DFT results

1. low-density a-InGaZnO₄ (ρ = 4.75 g/cm³), In atom (with a share of the trapped electrons; neighbours O at 2.15, 2.17, 2.19 and 2.58 Å; nearest metal Ga at 2.65 Å; 1.97 Å from the defect) at an O vacancy holding one H (charge -1; as H on metal; the missing O was bonded to 2 In and 1 Ga; nearest metals Ga at 1.9 Å, In at 2.0 Å, In at 2.2 Å, Zn at 3.3 Å and Zn at 3.4 Å): HSE06 ΔSCF on r²SCAN geometries (remark: not checked against measurements; a learned potential made the glass; the structure isn't a minimum in HSE06; metals trap two of the electrons, and in HSE06 such forms are almost never as stable as charge +1; without the cell's charged background, about 0.2 eV higher per unit of positive charge) XPS chemical shift ΔE_b of the In 3d level relative to its mean in the defect-free film 0.09 eV